Computed values

r2SCAN meta-GGA gives the recoil ejection of F from the surface of initially clean Si(100)-p(2×2) (asymmetric dimers) with 10.2 F/nm² added (momentum imparted along the outward normal to the topmost atom, F, held to the surface by 1 F-Si bond, 1.18 nm² surface cell at 0 K) (remark: Bader's method divides the host's own bonds unreliably) an average QTAIM charge of the Si atoms directly bonded to it before the impulse of 0.93 e.